{"compound": "N + Co system (two neutral atoms in free space)", "system": "zero of energy at infinitely separated atoms, lowest electronic state obtained", "method": "scalar-relativistic CCSD(T)", "remark": "not checked against measurements; less sure, as one determinant describes the pair poorly", "interatomic potential energy U(r) at r = 0.45 Å [eV]": 548.3}
{"compound": "H elimination from cyclo[CH2CH2CHCHCH]* on Mo(111) to give CpH* + H*", "method": "RPBE//rev-vdW-DF2", "remark": "not checked against measurements", "ΔEr (each adsorbed species calculated separately) [eV]": -0.27}
{"compound": "AlN", "system": "N-on-Al antisite (N_Al), N↑ − N↓ equivalent to 2 μB at q = -2 and 1 μB at q = -3, higher-lying local minimum at q = -3", "method": "HSE06", "remark": "such values missed their lab check", "emission FWHM at 0 K for hole capture in charge state -3 [eV]": 0.58}
{"compound": "SiH2I on Si-terminated tetragonal MoSi2(112) at an initial Si adatom coverage of 16.9 × 10¹⁴ cm⁻²", "system": "slab area 1.24 × 10⁻¹⁴ cm² per cell", "method": "optB88-vdW//rev-vdW-DF2", "remark": "the same calculation in rev-vdW-DF2 missed its lab check on clean surfaces; the surface itself rearranges; the layer rearranges into a lower form than its reference; the layer has a lower arrangement that the search missed", "formation energy (gas-phase references: SiH4, HI, H2) [eV]": -1.88, "ΔΔE_ads vs. clean surface (positive = weaker binding) [eV]": -0.10}
{"compound": "amorphous InGaZnO4 with a low mass density of 4.75 g cm⁻³", "system": "O atom (bonded to 1 In, 1 Ga and 1 Zn; 3.31 Å from the defect) at an O vacancy (charge +2; the missing O was bonded to 2 In and 1 Ga; nearest metals In at 2.1 Å, In at 2.3 Å, Ga at 2.7 Å, Ga at 3.3 Å and Ga at 3.9 Å)", "method": "r²SCAN", "remark": "not checked against measurements; a learned potential made the glass; without the cell's charged background, about 0.2 eV higher per unit of positive charge; with the core hole its sign may differ", "initial-state O 1s binding energy relative to the average for oxygen in the defect-free film [eV]": 0.41, "initial-state O 1s core-level binding energy shift relative to the same atom in the defect-free structure [eV]": 0.17}
{"compound": "Br-covered Pt(111) (3.7 Br atoms per nm² on the terrace)", "system": "etch step *PtBr + *Br → PtBr2(g) (the Pt is an adatom, and takes Br from the terrace), periodic surface cell, 1.07 nm² in area", "method": "rev-vdW-DF2//r²SCAN+rVV10", "remark": "not checked against measurements; its electronic state is in doubt; other bonds change too", "ΔE_rxn (to adsorbed products) [eV]": -0.46}
{"compound": "GaN", "system": "N monovacancy (V_N), charge 0, spin 1/2, about Cs symmetry, nucleus: Ga with 4 N at 1.94 to 1.95 Å, 3.2 Å from the atom with the most spin", "method": "HSE06", "remark": "the isotropic part lacks core polarization", "smallest-magnitude principal value of the ⁶⁹Ga hyperfine tensor [MHz]": 62.4, "⁶⁹Ga principal hyperfine coupling constant (second largest in magnitude) [MHz]": 62.5, "largest-magnitude principal value of the ⁶⁹Ga hyperfine tensor [MHz]": 75.4}
{"compound": "transition state of the gas-phase protolysis MoH2Cp2 + HCOOH → MoH2(HCOO)Cp + CpH", "system": "on the triplet surface", "method": "ωB97X-D3(BJ)", "incipient H–C bond distance [Å]": 1.41, "Mayer bond order of the incipient H···C bond": 0.44}
{"compound": "a-In-Ga-O (cation ratio In:Ga = 3:1)", "system": "In atom (bonded to 5 O at 2.02 to 2.34 Å), no defects, quench #2", "method": "HSE06 on r²SCAN geometries", "remark": "such values missed their lab check, which had only other elements; a learned potential made the glass", "indium-115 quadrupolar coupling C_Q [MHz]": 381}
{"compound": "amorphous In-Zn oxide (In:Zn = 1:2)", "system": "Zn atom (bonded to 4 O; 3.55 Å from the defect) at an O vacancy (charge 0; the missing O was bonded to 2 In and 2 Zn; nearest metals Zn at 1.7 Å, In at 1.8 Å, In at 2.1 Å, Zn at 2.9 Å and Zn at 3.5 Å)", "method": "LAK on r²SCAN geometries", "remark": "such values missed their lab check; a learned potential made the glass; it may ionize in a larger cell", "⁶⁷Zn quadrupole coupling C_Q (eQV_zz/h) [MHz]": 28.0}
{"compound": "non-crystalline Al2O3 carrying 7.2 OH per nm² of surface", "system": "N atom (in C6H19AlN3; bonded to 2 C and Al, and to Al of the surface) of reacted Al(NMe2)3 (turned into C6H19AlN3 (with H from the slab, on Al and O)), at a coverage of 0.90/nm²", "method": "HSE06 ΔSCF on r²SCAN+rVV10 geometries", "remark": "its lab check passed, but had no case like this; one small patch, and a learned potential made the glass; the surface is metastable, as it has a lower form; other products may be lower", "N 1s BE (vs. E_vac of the adsorbate-free surface, one-point calibration to experiment) [eV]": 404.21}
{"compound": "CH3CH(CH3)NCHCNC(CH3)CH3_ads → CH3CH(CH3)NCHCNC(CH2)CH3_ads + H_ads on silicon-terminated NiSi2(111)", "method": "harmonic transition-state theory on r²SCAN+rVV10//rev-vdW-DF2", "remark": "the same calculation in rev-vdW-DF2 missed its lab check on barriers", "decadic logarithm of the forward rate coefficient in s⁻¹ at 200 °C": 6.6, "decadic logarithm of the forward rate coefficient in s⁻¹ at 300 °C": 7.9, "decadic logarithm of the forward rate coefficient in s⁻¹ at 400 °C": 8.8, "log10 of the backward rate constant in site⁻¹ s⁻¹ at 300 °C and unit coverages": 4.1}
{"compound": "GaAs", "space_group": "F-43m, no. 216", "system": "stretched along [211], otherwise unconstrained", "method": "r²SCAN", "transverse strain ε_[01-1] under an applied tensile strain of 15% [%]": -2.4, "transverse strain ε_[01-1] under an applied tensile strain of 17.5% [%]": -2.5, "transverse strain ε_[01-1] under an applied tensile strain of 20% [%]": -2.6, "transverse strain ε_[01-1] under an applied tensile strain of 22.5% [%]": -2.3}
{"compound": "CoSi2", "space_group": "Fm-3m, no. 225", "system": "randomly distributed substitutional B on Si sites, Si-site fraction 18%, overall site fraction 12.1/100, no phonons, direction-averaged", "method": "r²SCAN + Kubo-Greenwood on PBEsol geometries", "remark": "not checked against measurements; many defects may have changed form on relaxing", "electrical resistivity in the T → 0 limit [μΩ cm]": 232, "ρ_res/c (c = defect concentration) [μΩ cm per % of sites]": 19}
{"compound": "substitutional Ni on one Si site 1.9 Å below the Si-terminated NbSi2(10-12) surface", "method": "BEEF-vdW on rescaled rev-vdW-DF2 geometries", "remark": "the same calculation in rev-vdW-DF2 missed its lab check on pure metals", "substitution energy relative to bulk Si and ferromagnetic bulk Ni [eV]": 1.04, "E_segr from a like site at 4.1 Å depth to this site (negative if exothermic) [eV]": -0.27}
{"compound": "clean W(110) surface", "system": "reaction [C4H3N]H* + Hf(NMe2)4 → [C4H3N]Hf(NMe2)3* + HNMe2 (Hf(NMe2)4 = tetrakis(dimethylamido)hafnium) at a full inhibitor layer of pyrrole (bound by pyrrole → C4H4N* + ½ H2; 4.7 per nm²), lateral cell area 1.48 nm², under 10 Pa of gas", "method": "transition-state theory on optB88-vdW//r²SCAN+rVV10", "remark": "not checked against measurements; with estimated vibrations", "activation energy from the local Arrhenius slope for gaseous product desorption at 250 °C [eV]": 0.72, "log10 k in s⁻¹ for the product desorption step at 250 °C": 11.2}